{"compound": "Ga3PAsSb", "space_group": "P3m1", "method": "DFT-PBEsol", "bulk modulus [GPa]": 65}
{"compound": "CaSn3O4", "system": "free-standing 2D crystal, biaxially strained in plane by +1%", "method": "HSE06@PBE", "remark": "doubtful", "electron affinity [eV]": 3.00}
{"compound": "Cd3Ga2O5Cl2", "space_group": "I4/mmm", "method": "DFT (LDA)", "energy of formation [eV per atom]": -1.51}
{"compound": "Mo2Se3Te", "space_group": "P3m1", "system": "under uniaxial strain of -1% in the [11-20] direction", "method": "PBE+D3(BJ)", "lowest optical phonon at the zone centre (negative if imaginary) [cm⁻¹]": 30.37}